Computed values

## rhombohedral chromium(III) chloride (R-3), nanosheet, 1-layer slab
r2SCAN+rVV10 results
remark: doubtful
CBM effective mass: 3.21 m_0